Calculated properties

Compound  Space group  System  Method  Result
Be2SnGeP4  I-4  Rh on Sn's site  the study of a defect (r²SCAN, against HSE06's band edges)  defect formation energy E_f (E_F at midgap, most favorable chemical potentials) 2.07 eV; mid-gap defect formation energy minimised over sites and allowed chemical potentials 2.07 eV
GaAl3O6  R-3  interstitial P  the study of a defect (r²SCAN, against HSE06's band edges)  defect formation energy E_f (E_F at midgap, most favorable chemical potentials) 8.38 eV; formation energy of the interstitial with the Fermi level at midgap, referenced to the pure element 7.65 eV